First-principles data

tetragonal Mg4ZnS4Te in I-4 by DFT-LDA => formation energy -1.2 eV/atom
Sr2CaSe3 in P-3m1 by MACE-MPA-0 (machine-learned potential) => isotropic shear modulus μ (Hill approximation) 29.39 GPa, isotropic Young's modulus in the Voigt–Reuss–Hill (VRH) scheme 72.33 GPa, elastic tensor component C11 82.03 GPa, elastic tensor component C12 24.07 GPa, elastic tensor component C13 28.46 GPa, elastic tensor component C33 76.71 GPa
rhombohedral FrRb2Ag3P2 in R-3m by MS0 => electron effective mass 0.34 mₑ
HfZr2Rh6Ga3 in Immm by r2SCAN+D3(BJ)+SOC => mean atomic volume 15 Å³ per atom